* Co3GeAl2 (space group P4/mmm): HSEsol transverse speed of sound in a polycrystal 3.636 km/s, elastic Debye temperature 537.5 K
* RhLaP (space group P6_3/mmc): WC volume 20.1 Å³/atom
* SnCoCa (space group P4/nmm): SevenNet-l3i5 (machine-learned potential) formation energy -0.32 eV/atom
* PdIrCa (space group Imma): GGA-PBEsol lowest optical phonon at the zone centre (negative if imaginary) 85.99 cm⁻¹, electron-phonon coupling constant λ 0.311, electrons' mean free path at 300 K 9.132 nm